Simulation summary

Ga2O3 in its bulk form in C2/m, etch reaction 1/2 Ga2O3(s) + 3 HCl(g) + 2 NH3(g) → GaCl3(NH3)2(g) + 1.5 H2O(g) by r2SCAN+rVV10 -> energy of the overall reaction per atom removed -2.15 eV
fluorinated α-Al2O3(0001), with 10.2 F per nm², reaction Al* + 3 F* + SiBr4(g) → Al vacancy + AlF2Br(g) + SiFBr3(g) at a top Al atom (originally bonded to 3 F and 3 O), in a rebuilt form of the surface, 1.37 nm² cell by r2SCAN+rVV10 (remark: this method missed its lab check on which materials etch; the starting site has a lower form; the surface has many rebuilt forms, and lower ones may exist) -> energy of the overall reaction per atom removed 4.39 eV
fluorinated (111) surface of cubic bixbyite In2O3, 3.4 F atoms/nm², reaction In* + 3 F* + 3 Ga(NMe2)3(g) → In vacancy + In(NMe2)3(g) + 3 GaF(NMe2)2(g) at a top In atom (originally bonded to 3 O and 3 F), 1.78 nm² cell by r2SCAN+rVV10 (remark: this method missed its lab check on which materials etch) -> energy of the overall reaction per atom removed 6.25 eV
fluorinated m-ZrO2(-111) with 18.0 F/nm², reaction Zr* + 4 F* + Hhfac(g) → Zr vacancy + ZrF3(hfac)(g) + HF(g) at a top Zr atom (originally bonded to already come out onto the surface, 6.4 Å from its site, and has 6 F), in a rebuilt form of the surface, 1.33 nm² cell by r2SCAN+rVV10 (remark: this method missed its lab check on which materials etch; the surface has many rebuilt forms, and lower ones may exist; the surface is metastable, as it has a lower form) -> energy of the overall reaction per atom removed 2.44 eV
YF3 in its bulk form in Pnma, etch reaction YF3(s) + 2 H(Me2amd)(g) → YF(Me2amd)2(g) + 2 HF(g) (Me2amd = N,N'-dimethylacetamidinate) by r2SCAN+rVV10 -> energy of the overall reaction per atom removed 5.24 eV
fluorinated bixbyite Y2O3(111), with 3.1 F per nm², reaction Y* + 3 F* + SiCl4(g) → Y vacancy + YF2Cl(g) + SiFCl3(g) at a top Y atom (originally bonded to 3 O and 3 F), 1.94 nm² cell by rev-vdW-DF2//r2SCAN+rVV10 (remark: r2SCAN+rVV10 missed its lab check on which materials etch) -> energy of the overall reaction per atom removed 7.45 eV
solid cobalt in P63/mmc, etch reaction Co(s) + 2 H(Me2amd)(g) → Co(Me2amd)2(g) + H2(g) (Me2amd = N,N'-dimethylacetamidinate) by rev-vdW-DF2//r2SCAN+rVV10 (remark: only r2SCAN+rVV10 has a lab check's verdict; another spin state is close in energy) -> energy of the overall reaction per atom removed 1.57 eV
HfF4(100), reaction Hf* + 4 F* + THF(g) → Hf vacancy + HfF4(THF)(g) at a top Hf atom (originally bonded to 6 F), 1.52 nm² cell by r2SCAN+rVV10 (remark: not checked against measurements) -> energy of the overall reaction per atom removed 2.54 eV
ZnF2(110) + 1 ZnF2 unit, reaction Zn* + 2 F* + SiCl4(g) → ZnFCl(g) + SiFCl3(g) at the added Zn atom (originally bonded to 5 F), 1.65 nm² cell by RPBE//r2SCAN+rVV10 (remark: r2SCAN+rVV10 missed its lab check on which materials etch) -> energy of the overall reaction per atom removed -0.36 eV
δ-ZnCl2 (100) slab, reaction Zn* + 2 Cl* + 2 C2H6(g) → Zn vacancy + Zn(C2H5)2(g) + 2 HCl(g) at a top Zn atom (originally bonded to 4 Cl), 1.82 nm² cell by HSE06-D3(BJ)//r2SCAN+rVV10 (remark: r2SCAN+rVV10 missed its lab check on which materials etch) -> energy of the overall reaction per atom removed 5.94 eV
bulk CuCl2 in C2/m, etch reaction CuCl2(s) + 2 H2(g) → CuH2(g) + 2 HCl(g) by HSE06-D3(BJ)//r2SCAN+rVV10 (remark: only r2SCAN+rVV10 has a lab check's verdict) -> energy of the overall reaction per atom removed 4.41 eV
amorphous HfO2 with 6.7 F per nm², reaction Hf* + 4 F* + 4 SiBr4(g) → Hf vacancy + HfBr4(g) + 4 SiFBr3(g) at a top Hf atom (originally bonded to 5 F and 1 O), 1.19 nm² cell by RPBE//r2SCAN+rVV10 (remark: r2SCAN+rVV10 missed its lab check on which materials etch; one patch of a glass that a learned potential made; the surface is metastable, as it has a lower form) -> energy of the overall reaction per atom removed 0.62 eV
amorphous AlOF, reaction Al* + 3 F* + Zn(C2H5)2(g) → Al vacancy + AlF2(C2H5)(g) + ZnF(C2H5)(g) at a top Al atom (originally bonded to 4 F and 2 O), in a rebuilt form of the surface, 1.39 nm² cell by r2SCAN+rVV10 (remark: this method missed its lab check on which materials etch; one site of one small amorphous model) -> energy of the overall reaction per atom removed 6.14 eV
β-ZrF4(100) surface, reaction Zr* + 4 F* + 4 Al(CH3)3(g) → Zr vacancy + Zr(CH3)4(g) + 4 AlF(CH3)2(g) at a top Zr atom (originally bonded to 6 F), 1.54 nm² cell by r2SCAN+rVV10 (remark: this method missed its lab check on which materials etch) -> energy of the overall reaction per atom removed 4.78 eV
GaF3(01-12) at its fivefold site, reaction Ga* + 3 F* + 3 Hacac(g) → Ga vacancy + Ga(acac)3(g) + 3 HF(g) at a top Ga atom (originally bonded to 5 F), 2.01 nm² cell by HSE06-D3(BJ)//r2SCAN+rVV10 (remark: r2SCAN+rVV10 missed its lab check on which materials etch) -> energy of the overall reaction per atom removed 3.07 eV
SnF4(001) surface, reaction Sn* + 4 F* + 3 CH3SH(g) → Sn vacancy + SnF(SCH3)3(g) + 3 HF(g) at a top Sn atom (originally bonded to 6 F), 1.65 nm² cell by rev-vdW-DF2//r2SCAN+rVV10 (remark: r2SCAN+rVV10 missed its lab check on which materials etch) -> energy of the overall reaction per atom removed 2.58 eV
ScF3 (100) facet at its site of sixfold coordination, reaction Sc* + 3 F* + HCl(g) → Sc vacancy + ScF2Cl(g) + HF(g) at a top Sc atom (originally bonded to 6 F), 1.62 nm² cell by r2SCAN+rVV10 (remark: this method missed its lab check on which materials etch; includes a rearrangement of the surface; the vacancy's form may be peculiar to r2SCAN+rVV10) -> energy of the overall reaction per atom removed 4.67 eV
(11-20) surface of α-AlF3, reaction Al* + 3 F* + CH4(g) → Al vacancy + AlF2(CH3)(g) + HF(g) at a top Al atom (originally bonded to 5 F), 1.39 nm² cell by RPBE//r2SCAN+rVV10 (remark: r2SCAN+rVV10 missed its lab check on which materials etch) -> energy of the overall reaction per atom removed 3.87 eV
bare (10-10) surface of wurtzite ZnO, reaction Zn* + 2 HCl(g) + 2 pyridine(g) → Zn vacancy holding 2 H + ZnCl2(py)2(g) (py = pyridine) at a top Zn atom (originally bonded to 3 O), 1.34 nm² cell by HSE06-D3(BJ)//r2SCAN+rVV10 (remark: not checked against measurements) -> energy of the overall reaction per atom removed -3.26 eV
NiCl2(10-14) surface, reaction Ni* + 2 Cl* + THF(g) → Ni vacancy + NiCl2(THF)(g) at a top Ni atom (originally bonded to 5 Cl), 1.44 nm² cell by r2SCAN+rVV10 (remark: not checked against measurements) -> energy of the overall reaction per atom removed 2.36 eV
β-ZrF4(100) surface, reaction Zr* + 4 F* + Hdmae(g) → Zr vacancy + ZrF3(dmae)(g) + HF(g) (dmae = 2-dimethylaminoethoxide) at a top Zr atom (originally bonded to 6 F), 1.54 nm² cell by HSE06-D3(BJ)//r2SCAN+rVV10 (remark: r2SCAN+rVV10 missed its lab check on which materials etch) -> energy of the overall reaction per atom removed 2.85 eV
amorphous HfOF2, reaction Hf* + 4 F* + 3 HCl(g) → Hf vacancy + HfFCl3(g) + 3 HF(g) at a top Hf atom (originally bonded to 6 F), 1.39 nm² cell by RPBE//r2SCAN+rVV10 (remark: r2SCAN+rVV10 missed its lab check on which materials etch; one site of one small amorphous model) -> energy of the overall reaction per atom removed 1.42 eV
InF3 in its bulk form in R-3c, etch reaction InF3(s) + 3 C2H6(g) → In(C2H5)3(g) + 3 HF(g) by rev-vdW-DF2//r2SCAN+rVV10 (remark: only r2SCAN+rVV10 has a lab check's verdict) -> energy of the overall reaction per atom removed 5.66 eV
bulk Cu2O in Pn-3m, etch reaction 1/2 Cu2O(s) + Htfac(g) → Cu(tfac)(g) + 0.5 H2O(g) (tfac = trifluoroacetylacetonate) by HSE06-D3(BJ)//r2SCAN+rVV10 (remark: only r2SCAN+rVV10 has a lab check's verdict) -> energy of the overall reaction per atom removed 1.82 eV